First-principles data

Q: What does r2SCAN+rVV10 give for Sr2CuO3 (Immm)?
A: The total magnetic moment per atom is 0.0 Bohr magnetons per atom.

Task: estimate the DFT-r2SCAN result for Zr<sub>9</sub>C<sub>4</sub>O<sub>2</sub> (20-1) (C2/m).
Answer: work function 4.0 eV

Task: estimate the r2SCAN+D4 result for orthorhombic germanium selenide.
Answer: interlayer sliding barrier 5.80 meV Å⁻² and sliding energy barrier (higher value if there are two interlayer gaps) 5.80 meV Å⁻²

Task: estimate the DFT-r2SCAN result for arsenic in an interstitial position in Hf<sub>3</sub>C<sub>2</sub>O (C2/m).
Answer: change in the cell's net magnetic moment due to a single arsenic interstitial 0.00 μ_B